First-principles data

At the one-shot HSE06 on r2SCAN+rVV10 orbitals and geometries level, a free-standing (011) film of 6 cation layers cut from polar orthorhombic (Pca21) ZrO2 (polar axis c, with 3 H2O taken up on each face and 1 × (H⁺ taken off on the positive face and H⁺ added on the negative face) per 38 Å² cell) (remark: not checked against measurements) shows a surface energy (mean of both faces, relative to the crystal and free H2O at 0 K) of 0.0 J/m2, an energy relative to the bulk monoclinic (P21/c) phase and free H2O at 0 K of 51.4 meV per cation and an energy of the crystal that it was cut from relative to the bulk monoclinic (P21/c) phase of 62.4 meV per cation.